Computed values

MoNiB2 (#11), neutral H interstitial, 32 atoms per supercell by HISS => near-Fermi-level density of states (DOS, window half-width ≈ 0.4 eV) 0.183 states/eV per atom
Sc2CoGa (#123) by HSE03 => near-Fermi-level density of states (DOS, window half-width ≈ 0.4 eV) 0.376 states/eV per atom, spin polarization around the Fermi energy 19.30 %, max. atomic spin moment ms 1.739 μB
Ca2YAu2AgIn3 (#8) by DFT-HSE06 => near-Fermi-level density of states (DOS, window half-width ≈ 0.4 eV) 0.417 states/eV per atom
Cs2Fe4SbP3 (#38) by AM05 => near-Fermi-level density of states (DOS, window half-width ≈ 0.4 eV) 0.989 states/eV per atom
KCr4O8 (I4/m) by DFT-HSE06 => near-Fermi-level density of states (DOS, window half-width ≈ 0.4 eV) 0.147 states/eV per atom, spin polarization around the Fermi energy 100 %, max. atomic spin moment ms 2.115 μB
Pt4S3Se3Te2 (P1) by HSE06+D3(BJ) => near-Fermi-level density of states (DOS, window half-width ≈ 0.4 eV) 0.154 states/eV per atom
A15 Mo3Sn, Sn-site W, 1 out of 8 by r²SCAN+SOC => near-Fermi-level density of states (DOS, window half-width ≈ 0.4 eV) 0.623 states/eV per atom
HfAu (#51) by DFT (LDA) => near-Fermi-level density of states (DOS, window half-width ≈ 0.4 eV) 0.977 states/eV per atom
SrMg11Ni (#12), neutral Mg vacancy (next to 12 Mg, 1 Ni and 1 Sr), 52 atoms per supercell by DFT-HSE06 => near-Fermi-level density of states (DOS, window half-width ≈ 0.4 eV) 0.454 states/eV per atom
Mo2RhPt (Pmm2), neutral Pt-on-Rh antisite, 32-atom cell by DFT-r2SCAN => near-Fermi-level density of states (DOS, window half-width ≈ 0.4 eV) 0.586 states/eV per atom
Hf2S (P63/mmc), Co substituting for Hf, 1 in 16 by DFT-r2SCAN => near-Fermi-level density of states (DOS, window half-width ≈ 0.4 eV) 0.309 states/eV per atom, spin polarization around the Fermi energy -0.74 %, total spin magnetic moment of the cell 2.143 μB, max. atomic spin moment ms 1.908 μB
BaMg6Ag2 (#123) by DFT-HSE06 => near-Fermi-level density of states (DOS, window half-width ≈ 0.4 eV) 0.432 states/eV per atom
Pd3Ge (#62) by SG4 => near-Fermi-level density of states (DOS, window half-width ≈ 0.4 eV) 0.309 states/eV per atom
Sn5Ge2Si5 (#156), neutral Si-on-Ge antisite (site 2 of 2), 36 atoms per supercell by DFT (LDA) => near-Fermi-level density of states (DOS, window half-width ≈ 0.4 eV) 0.118 states/eV per atom
Pd9Cu2Bi (#123) by DFT-PBEsol => near-Fermi-level density of states (DOS, window half-width ≈ 0.4 eV) 0.845 states/eV per atom
La2Ir2Pt2P3 (I-4m2) by BEEF-vdW => near-Fermi-level density of states (DOS, window half-width ≈ 0.4 eV) 0.392 states/eV per atom
Nb6Zn7 (#166), Nb-site Ta (15-fold site), 1 out of 24 by DFT-HSE06 => near-Fermi-level density of states (DOS, window half-width ≈ 0.4 eV) 0.433 states/eV per atom
TaCu3Zn2 (#123), neutral Ta vacancy, 24 atoms per supercell by HISS => near-Fermi-level density of states (DOS, window half-width ≈ 0.4 eV) 0.336 states/eV per atom
B2 MnPd, Mn-site Bi, 1 out of 16 by DFT-r2SCAN => near-Fermi-level density of states (DOS, window half-width ≈ 0.4 eV) 0.473 states/eV per atom, spin polarization around the Fermi energy -2.00 %, total spin magnetic moment of the cell 3.98 μB, max. atomic spin moment ms 4.318 μB
Y2ScAs2 (#127), neutral Y vacancy, 30 atoms per supercell by HLE17 => near-Fermi-level density of states (DOS, window half-width ≈ 0.4 eV) 0.754 states/eV per atom
Zr4GeP2 (#11), neutral Zr vacancy (next to 2 Ge and 2 P), 28 atoms per supercell by DFT-HSE06 => near-Fermi-level density of states (DOS, window half-width ≈ 0.4 eV) 0.421 states/eV per atom
BaIrCu (#12), Ba-site Sr, 1 out of 12 by DFT-r2SCAN => near-Fermi-level density of states (DOS, window half-width ≈ 0.4 eV) 0.448 states/eV per atom
Li8Pb3 (#12) by optB86b-vdW => near-Fermi-level density of states (DOS, window half-width ≈ 0.4 eV) 0.234 states/eV per atom
RuCu8Al3 (P3m1), neutral Cu vacancy (site 6 of 8), 36-atom cell by DFT-r2SCAN => near-Fermi-level density of states (DOS, window half-width ≈ 0.4 eV) 0.365 states/eV per atom